DFT results

The (0001) facet of tistarite (Ti2O3) (film 7.0 angstroms in thickness) was studied in r²SCAN, where its E_vac − E_CBM equals 3.34 eV.
A (110) film of InP (about 8 Å thick, with Bi for the outermost P) was studied in r²SCAN+D3(BJ), where its E_vac − E_CBM equals 3.39 eV.
Within PBE, the (11-20) surface of Ga3Al2P3As2 (R3m) (3.9 Å film) is found to have an E_vac − E_CBM of 3.84 eV.
Within PBE+D2, an ordered AlP0.5As0.5(11-20) slab (#156) (film 11.9 angstroms in thickness) is found to have an E_vac − E_CBM of 3.87 eV.
Within PBE, the (010) facet of herzenbergite (SnS) (film 6.0 angstroms in thickness) is found to have an E_vac − E_CBM of 4.25 eV. As measured, SnS (Pnma) has an electron affinity of 3.65 eV (single crystal, 300 K, XPS and IPES).
Within HSEsol, an YSc2InN4(100) slab (#119) (film 11.6 angstroms in thickness) is found to have an E_vac − E_CBM of 2.33 eV.
Within PBE, an InGaAlAs3(11-20) slab (#156) (film 4.2 angstroms in thickness) is found to have an E_vac − E_CBM of 3.59 eV.
a Pb6S5Se(100) slab (#12) (film 19.2 angstroms in thickness) was studied in RPBE, where its E_vac − E_CBM equals 3.79 eV.
an AlB2P3(110) slab (#36) (film 15.5 angstroms in thickness) was studied in LDA, where its E_vac − E_CBM equals 4.34 eV.
an orthorhombic CsPbBr3(010) slab (film 6.8 angstroms in thickness) was studied in PBE, where its E_vac − E_CBM equals 2.38 eV.
Within LDA, a two-dimensional (2D) nanosheet of PbBrI (#156) (1L) (remark: doubtful) is found to have an E_vac − E_CBM of 4.05 eV.
a MgS2(11-20) slab (#166) (film 15.9 angstroms in thickness) was studied in r²SCAN, where its E_vac − E_CBM equals 3.93 eV.
A (110)-oriented slab of ordered Zn0.5Cd0.5O (~9 Å thick ({100} of the parent cubic lattice), outermost Cd replaced by Sr) was studied in r²SCAN, where its E_vac − E_CBM equals 2.15 eV.
Within revPBE, a sheet of InGaSSe (R3m) (1 layer) is found to have an E_vac − E_CBM of 4.34 eV.
The (110) surface of SnSe2 (I-42d) (10.2 Å film) was studied in PBE+D3, where its E_vac − E_CBM equals 4.75 eV. Measurements on SnSe2 (P-3m1) find an electron affinity of 5.18 eV (n-type).
A two-dimensional (2D) nanosheet of Sb2Se3 (#62) (2 ML) was studied in RPBE+D3(BJ), where its E_vac − E_CBM equals 4.26 eV. Experiment gives Sb2Se3 (Pnma) an electron affinity of 4.15 eV.